Computed values

Pnma Co2Si(101) on P63/mmc YSF(0001) / r2SCAN+rVV10 / closest atomic contact across the interface: 1.72 Å / interface dipole (ID): -0.50 eV